First-principles data

Pb5MnTi4O15 (No. 75) was studied in r2SCAN meta-GGA (remark: the magnetic order is undecided), where its net magnetic moment μ equals 0.12 μB/atom.
Hf4TiO5 (No. 157) was studied in r2SCAN+U, where its net magnetic moment μ equals 0.00 μB/atom.